First-principles data

[HSE06 on r²SCAN geometries] amorphous indium gallium oxide with an atomic In:Ga ratio of 1:5, O atom (bonded to 2 In and 1 Ga; 3.44 Å from the defect) at interstitial H (charge +1; as a hydroxyl; nearest metals Ga at 2.5 Å, Ga at 2.6 Å, In at 2.8 Å, Ga at 2.8 Å and In at 2.9 Å) (remark: such values missed their lab check; a learned potential made the glass): oxygen-17 quadrupolar coupling C_Q = 5.96 MHz
[r2SCAN meta-GGA] a-InGaZnO (In:Ga:Zn = 2:1:1), nearest metal to an H on metal at an O vacancy holding one H (charge +1) (remark: such values missed their lab check; a learned potential made the glass): arithmetic mean of the unsigned ⁷¹Ga quadrupole couplings C_Q (eQV_zz/h) at 8 such gallium sites = 18.5 MHz, absolute ⁷¹Ga C_Q (lowest of 8 sites where that metal is Ga) = 6.0 MHz, maximum absolute ⁷¹Ga quadrupolar coupling constant C_Q among 8 sites where that atom is Ga = 26.8 MHz, 1σ spread in the absolute ⁷¹Ga quadrupole coupling constant C_Q across 8 sites where the atom is Ga = 6.5 MHz